| compound | symmetry | case | method | remark | result |
|---|---|---|---|---|---|
| Zr3N2 | R-3c | (0001) surface, 10.4 Å film | LDA | - | density of states within about 0.2 eV of the Fermi level 0.768 states/eV per atom |
| Sn6Se11S | Cm | - | r²SCAN+D3(BJ) | - | energy of formation -0.45 eV/atom |
| Ir2InGa | P4/mmm | Al substituting for Ga, 1 in 8 | r²SCAN+SOC | - | density of states within about 0.4 eV of the Fermi level 0.315 states/eV per atom |
| Sr2SnPbH12 | R-3 | - | PBEsol | - | energy of formation 0.05 eV/atom |
| ZrTi2Co6P6 | Fmmm | - | PBEsol | doubtful: it relaxed to a cell whose proportions differ from the given one's by over 8% | energy of formation -0.93 eV/atom |
| TiTaN | P3m1 | O substituting for N, 1 in 9 | HSE06 | - | substitution energy -0.64 eV |
| kesterite-type Cu2ZnGeS4 | - | Co-on-Ge substitution, on 1 of 5 sublattice sites | r²SCAN | - | net spin moment of the cell 1.016 μB; largest spin moment on one atom 1.994 μB |
| K2VBr6 | Fm-3m | neutral vanadium-site vacancy, periodic cell with 36 atoms | PBEsol | - | density of states within about 0.4 eV of the Fermi level 0.734 states/eV per atom; spin polarisation near the Fermi level -49.90 %; net spin moment of the cell 0.975 μB; largest spin moment on one atom 0.576 μB |